DFT results

compound & symmetry & case & functional & full width at half maximum of the emission band at 300 K for electron capture at charge -1 [eV] \\
\hline
ZnMgSe$_2$ & Cm, no. 8 & Zn monovacancy (V$_\text{Zn}$), site 2a at 0.75 0 0.25 & r²SCAN+rVV10 with HSE06 band edges & 0.38 \\